monoclinic WO3 (P21/c): theory against experiment

### Direct gap
| source | value | notes |
|---|---|---|
| BLYP | 1.38 eV | calculated |
| PBEsol-1/2, on the r2SCAN structure | 3.28 eV | calculated |
| vdW-DF2 | 1.58 eV | calculated |
| GW (G0W0@r2SCAN) | 3.12 eV | calculated |
| DFT-PBEsol | 1.34 eV | calculated |
| DFT (LDA) | 1.20 eV | calculated |
| PBE+U | 1.68 eV | calculated |
| G0W0@r2SCAN, on the r2SCAN structure | 3.12 eV | calculated |
| mBJ | 2.10 eV | calculated |
| LAK | 1.92 eV | calculated |
| HLE17 | 1.57 eV | calculated |
| DFT (r2SCAN) | 2.04 eV | calculated |
| QSGW, on the r2SCAN structure | 4.12 eV | calculated |
| DFT-PBE | 1.27 eV | calculated |
| experiment | 3.5 eV | smallest direct gap, direct optical gap, photoelectrochemical |

### Bulk modulus
| source | value | notes |
|---|---|---|
| r2SCAN+U | 41 GPa | calculated |
| DFT (r2SCAN) | 38 GPa | calculated |
| r2SCAN+rVV10 | 49 GPa | calculated |
| experiment | 27 GPa | - |

### Electron mass
| source | value | notes |
|---|---|---|
| HISS | 0.446 m_e | calculated |
| DFT-PBE | 0.5 m_e | calculated |
| hybrid DFT (HSE06) | 0.437 m_e | calculated |
| r2SCAN+SOC | 0.476 m_e | calculated |
| DFT (r2SCAN) | 0.447 m_e | calculated |
| DFT (LDA) | 0.396 m_e | calculated |
| DFT-PBEsol | 0.388 m_e | calculated |
| experiment | 0.9 m_e | 298 K, approximate value |